{"compound": "CsVCl6", "space_group": "C2/m, no. 12", "method": "vdW-DF-C09", "remark": "doubtful: it relaxed to a cell whose proportions differ from the given one's by over 8%", "electron effective mass m* [m_0]": 0.73}
{"compound": "rock-salt titanium monocarbide", "space_group": "Fm-3m, no. 225", "system": "rhenium substitutional on titanium, 6.25% Re doping", "method": "r2SCAN meta-GGA", "length of lattice vector a [Å]": 4.321, "mean distance between the dopant and its 6 nearest neighbours [Å]": 2.144, "lattice volume change on a per-atom basis [%]": -0.492}
{"compound": "Sr3SSe2", "space_group": "P-3m1", "method": "HSE06 hybrid DFT", "length of lattice vector a [Å]": 4.377, "lattice constant c [Å]": 10.73}
{"compound": "RbSbTe2", "space_group": "R-3m, no. 166", "system": "bromine substitutional on tellurium, 1 of 14 replaced", "method": "revTPSS", "calculated largest spacing between adjacent energy levels near the Fermi level [eV]": 0.759, "calculated gap between the highest occupied and lowest unoccupied levels [eV]": 0.000}
{"compound": "Mg3Pd12Ag", "space_group": "P4/mmm, no. 123", "method": "r²SCAN+D3(BJ)-ATM", "D(E) averaged from about 0.4 eV below to about 0.4 eV above E_F [states/eV per atom]": 0.814}
{"compound": "Ca3Ni4In4", "system": "film with its surfaces parallel to the (001) planes, ca. 8 Å thick, in the ordered crystal's own setting, outermost In sites occupied by Ga", "method": "HSE06 hybrid DFT", "calculated electronic band gap [eV]": 0.00}
{"compound": "SnGe4S2Te3(11-20)", "space_group": "R3m, no. 160", "system": "6.1-Å-thick slab", "method": "HSE06 hybrid DFT", "ionization potential (IP) [eV]": 5.24}
{"compound": "copper germanate", "system": "neutral copper monovacancy in a sheet, 30 atoms per supercell", "method": "HSE06 hybrid DFT", "remark": "not the ground state", "calculated gap between the highest occupied and lowest unoccupied levels [eV]": 1.033, "total spin magnetic moment of the cell [μB]": 3, "highest spin moment of any atom [μB]": 0.764}
{"compound": "Ru2CoAl3", "space_group": "I4/mmm", "system": "Fe substituting for Co, 25% Fe", "method": "WC", "electron spin polarization in an energy window around E_F [%]": -17.63, "total spin magnetic moment of the cell [μB]": 2.758, "highest spin moment of any atom [μB]": 2.262}
{"compound": "Ti2Si", "space_group": "P31m, no. 157", "method": "DFT-LDA", "D(E) averaged from about 0.4 eV below to about 0.4 eV above E_F [states/eV per atom]": 0.755}
{"compound": "Co2Ge3O8(100)", "space_group": "C2/m, no. 12", "system": "4.8-Å-thick slab", "method": "HISS", "magnetic moment per atom [μB per atom]": 0.46}
{"compound": "BaYCo4P4(101)", "space_group": "P4/mmm, no. 123", "system": "3.5-Å-thick slab", "method": "PET-OMat-S (machine-learned potential)", "E_surf [J m⁻²]": 1.15}
{"compound": "PdNb2Se6", "space_group": "C2/m", "method": "r2SCAN meta-GGA", "calculated electronic band gap [eV]": 0.00}
{"compound": "Rb4BeP2", "space_group": "R-3m", "system": "(11-20) surface, 5.7 Å film", "method": "PET-MAD-S 1.6 (machine-learned potential)", "E_surf [J m⁻²]": 0.23}
{"compound": "TaW2Mo5", "space_group": "P42/mmc", "method": "HSE06 hybrid DFT", "remark": "doubtful: it includes the strain energy of another functional's geometry", "E_f [eV per atom]": -0.08}
{"compound": "V2Pt3Pd", "space_group": "Cmmm, no. 65", "method": "MACE-MPA-0 (machine-learned potential)", "B_0 [GPa]": 224}